Computed values

We ran HSE06 on r2SCAN geometries on an O atom (bonded to 1 Ga and 2 Zn; 3.77 Å from the defect) at an O vacancy holding one H (charge +1; as H on metal; the missing O was bonded to 1 Ga and 3 Zn; nearest metals Zn at 1.7 Å, Zn at 2.3 Å, Zn at 2.5 Å, Zn at 2.6 Å and Ga at 3.3 Å) in non-crystalline Ga-Zn oxide of metal composition Ga:Zn = 1:2 (remark: such values missed their lab check; a learned potential made the glass; includes a lasting rearrangement of the glass) and found that its quadrupole coupling C_Q of ¹⁷O is 4.82 MHz.

We ran PBEsol on HSE06 geometries on an interstitial Cr atom adjacent to substitutional Au in Si-I (charge -1, spin 2, about Cs symmetry, nucleus: Si with 3 Si at 2.34 to 2.36 Å, 1 Au at 2.48 Å and 1 Cr at 2.68 Å, 2.68 Å from the atom with the most spin, mean of 2 alike) (remark: not a gapped ground state in this method; sensitive to the k-mesh; the isotropic part lacks core polarization) and found that its isotropic ²⁹Si hyperfine coupling a is 17.4 MHz and its axial ²⁹Si hyperfine coupling b (A∥ = a + 2b) is 2.43 MHz.

When the band of the Hf-Cl stretch of Cl bonded to Hf (one mode per cell) at the reacting site before the step O-HfCl3* + H2O → O-HfCl2(OH)* + HCl (earlier: HfCl4 binds at O-H and loses Cl as HCl) on hydroxylated (1̄11)-oriented monoclinic ZrO₂ surface with 4.5 × 10¹⁴ bridging OH/cm² (1.3 nm² supercell) is calculated with r2SCAN+rVV10, the mean length of the stretching bonds is 2.385 Å and the Cartesian force constant between the bond's two atoms (along the bond) is 10.6 eV/Å².

When an O vacancy with added NH near the interface of amorphous La₂O₃ on amorphous SiO₂ (1.8 Å into the a-La₂O₃ from interface 1) is calculated with HSE06 (remark: one site in one model), the net spin moment (charge state -1) is 1 μB and the largest Hirshfeld spin of one atom, on La (charge state -1) is 0.17 μB.